Calculated properties

Formula & System & Theory & Remark & Result \\
\hline
Si(110) surface with each topmost Si atom bonded to one H atom & etch step (*Si)(*SiH)2Si(OH) + H2O(g) + H2O(g) → (*Si)(*SiH)Si(OH)2 + *SiH2 + H2O(g) (H2O breaking the Si-Si chain bond, with a second H2O as the proton's relay), simulation box with 1.25 nm² in-plane area & transition-state theory on RPBE//r2SCAN+rVV10 & r2SCAN+rVV10 missed its lab check on barriers; a lower path may exist & log10 of the rate constant in s⁻¹ for reaction from the adsorbed state at 25 °C -34.2; log10 of the rate constant in s⁻¹ for reaction from the adsorbed state at 250 °C -14.9 \\
clean Si0.5Ge0.5(001)-(2×1) surface of a layer commensurate with the silicon lattice (−2.0% in-plane strain) & reaction SiH4(g) → SiH3* + H* (dissociative adsorption) at the two atoms of one dimer (bare Si and bare Si), slab model with a 2.36 nm² lateral cell & transition-state theory on rev-vdW-DF2//r2SCAN+rVV10 & r2SCAN+rVV10 missed its lab check on barriers; one random arrangement of the alloy & log10 of the rate constant in s⁻¹ from the adsorbed state at 800 °C 10.1; log10 of the rate constant in s⁻¹ from the adsorbed state at 1000 °C 10.5 \\
α-cristobalite SiO2(101) with 4.9 single silanols per nm² & reaction O-Hf(MeCp)2(OMe)* + H2O → O-Hf(MeCp)(OH)(OMe)* + MeCpH (co-reactant's ligand exchange; following O-H* + Hf(MeCp)2Me(OMe) → O-Hf(MeCp)2(OMe)* + CH4; the grafted Hf is bonded to one O of the surface), 1.63 nm² cell & transition-state theory on r2SCAN+rVV10 & this method missed its lab check on barriers; a higher saddle may lie on the way & log10 of the rate constant in s⁻¹ from the adsorbed state at 300 °C 4.1; log10 of the rate constant in s⁻¹ from the adsorbed state at 400 °C 5.4 \\